Calculated properties

When the barium gold arsenide BaAu4As2 (C2/m) is calculated with r2SCAN+rVV10, the plasma frequency is 2.56 eV, the rms Fermi velocity is 5.11 ×10⁵ m/s, the resistivity times mean free path is 41.6 ×10⁻¹⁶ Ω m², the lowest plasma frequency is 1.39 eV, the highest plasma frequency is 3.53 eV and the resistivity times mean free path along best axis is 23.9 ×10⁻¹⁶ Ω m².

We ran r2SCAN+rVV10 on Ag3Se4Si (I-42m) and found that its plasma frequency is 2.18 eV, its rms Fermi velocity is 2.09 ×10⁵ m/s, its resistivity times mean free path is 22.9 ×10⁻¹⁶ Ω m², its lowest plasma frequency is 2.03 eV, its highest plasma frequency is 2.26 eV and its resistivity times mean free path along best axis is 20.7 ×10⁻¹⁶ Ω m².

When the Hf-Co-Al compound Hf5Co6Al (Immm) is calculated with DFT-r2SCAN, the plasma frequency is 2.77 eV, the rms Fermi velocity is 3.74 ×10⁵ m/s, the resistivity times mean free path is 25.9 ×10⁻¹⁶ Ω m², the lowest plasma frequency is 2.51 eV, the highest plasma frequency is 3.15 eV and the resistivity times mean free path along best axis is 21.2 ×10⁻¹⁶ Ω m².

We ran DFT-r2SCAN on the Ag-Zn-Ga compound AgZnGa3 (Cmcm) and found that its plasma frequency is 5.90 eV, its rms Fermi velocity is 9.69 ×10⁵ m/s, its resistivity times mean free path is 14.9 ×10⁻¹⁶ Ω m², its lowest plasma frequency is 5.02 eV, its highest plasma frequency is 6.61 eV and its resistivity times mean free path along best axis is 12.1 ×10⁻¹⁶ Ω m².

When Fe2CoSn3 (Cmmm) is calculated with DFT-r2SCAN, the plasma frequency is 5.18 eV, the rms Fermi velocity is 5.82 ×10⁵ m/s, the resistivity times mean free path is 12.3 ×10⁻¹⁶ Ω m², the lowest plasma frequency is 4.74 eV, the highest plasma frequency is 5.65 eV and the resistivity times mean free path along best axis is 10.7 ×10⁻¹⁶ Ω m².

We ran DFT-r2SCAN on the La-Ni-Pt-Sn compound La3NiPt2Sn3 (P-62m) and found that its plasma frequency is 2.44 eV, its rms Fermi velocity is 4.07 ×10⁵ m/s, its resistivity times mean free path is 35.2 ×10⁻¹⁶ Ω m², its lowest plasma frequency is 2.07 eV, its highest plasma frequency is 3.05 eV and its resistivity times mean free path along best axis is 23.1 ×10⁻¹⁶ Ω m².

When MgTiNiRh (F-43m) is calculated with DFT-r2SCAN, the plasma frequency is 4.48 eV, the rms Fermi velocity is 3.86 ×10⁵ m/s, the resistivity times mean free path is 10.1 ×10⁻¹⁶ Ω m² and the spin polarisation of current is 7 %.

When Mn2RhZn (F-43m) is calculated with DFT-r2SCAN, the plasma frequency is 3.58 eV, the rms Fermi velocity is 3.87 ×10⁵ m/s and the resistivity times mean free path is 15.3 ×10⁻¹⁶ Ω m².

We ran DFT-r2SCAN on the Ta-Fe-Ni compound TaFeNi14 (P4/mmm) and found that its plasma frequency is 3.31 eV, its rms Fermi velocity is 2.01 ×10⁵ m/s, its resistivity times mean free path is 12.9 ×10⁻¹⁶ Ω m², its lowest plasma frequency is 2.74 eV, its highest plasma frequency is 3.56 eV and its resistivity times mean free path along best axis is 12.0 ×10⁻¹⁶ Ω m².

We ran DFT-r2SCAN on the Ni-Nb-Sn compound Ni2NbSn (Fm-3m) and found that its plasma frequency is 4.44 eV, its rms Fermi velocity is 4.65 ×10⁵ m/s and its resistivity times mean free path is 11.9 ×10⁻¹⁶ Ω m².

When the vanadium chromium carbide VCrC (P2_12_12) is calculated with DFT-r2SCAN, the plasma frequency is 2.14 eV, the rms Fermi velocity is 1.75 ×10⁵ m/s, the resistivity times mean free path is 20.0 ×10⁻¹⁶ Ω m², the lowest plasma frequency is 1.71 eV, the highest plasma frequency is 2.45 eV and the resistivity times mean free path along best axis is 16.1 ×10⁻¹⁶ Ω m².

We ran DFT-r2SCAN on the Ni-Rh-Ga compound NiRhGa2 (P4/mmm) and found that its plasma frequency is 5.05 eV, its rms Fermi velocity is 5.09 ×10⁵ m/s, its resistivity times mean free path is 11.6 ×10⁻¹⁶ Ω m², its lowest plasma frequency is 4.47 eV, its highest plasma frequency is 5.32 eV and its resistivity times mean free path along best axis is 10.9 ×10⁻¹⁶ Ω m².

When SeSi2Te3Y6 (C2/m) is calculated with r2SCAN+rVV10, the plasma frequency is 3.45 eV, the rms Fermi velocity is 6.06 ×10⁵ m/s, the resistivity times mean free path is 26.1 ×10⁻¹⁶ Ω m², the lowest plasma frequency is 2.87 eV, the highest plasma frequency is 3.86 eV and the resistivity times mean free path along best axis is 21.5 ×10⁻¹⁶ Ω m².

We ran DFT-r2SCAN on the scandium gallium germanide Sc10Ga3Ge3 (P-62m) and found that its plasma frequency is 1.18 eV, its rms Fermi velocity is 1.54 ×10⁵ m/s, its resistivity times mean free path is 58.9 ×10⁻¹⁶ Ω m², its lowest plasma frequency is 1.07 eV, its highest plasma frequency is 1.24 eV and its resistivity times mean free path along best axis is 54.4 ×10⁻¹⁶ Ω m².

When Ti6RuSb2 (P-62m) is calculated with DFT-r2SCAN, the plasma frequency is 2.18 eV, the rms Fermi velocity is 2.08 ×10⁵ m/s, the resistivity times mean free path is 27.0 ×10⁻¹⁶ Ω m², the lowest plasma frequency is 1.32 eV, the highest plasma frequency is 3.27 eV and the resistivity times mean free path along best axis is 14.7 ×10⁻¹⁶ Ω m².

When HfZrCoSi2 (C2/m) is calculated with DFT-r2SCAN, the plasma frequency is 1.49 eV, the rms Fermi velocity is 2.06 ×10⁵ m/s, the resistivity times mean free path is 50.4 ×10⁻¹⁶ Ω m², the lowest plasma frequency is 1.29 eV, the highest plasma frequency is 1.78 eV and the resistivity times mean free path along best axis is 39.1 ×10⁻¹⁶ Ω m².